DFT results

Compound, Symmetry, Case, expt., Method, Maximum local spin moment [Bohr magnetons]
rhombohedral BiFeO3, R3c, at 10 GPa, "BiFeO3 (R3c) at ambient pressure: ordered moment 3.8 μB (for Fe, approximate)", DFT-PBE, 3.599
ilmenite-type manganese metastannate, -, -, -, mBJ, 4.611
Co3Al2GeO8, "Imm2, No. 44", -2.25% uniaxial strain along [100], -, DFT (r2SCAN), 2.420
MnBr2, C2/m, -, "MnBr2 (trigonal, P-3m1): ordered moment 5 μB (for Mn, 1.35 K)", HSEsol, 4.547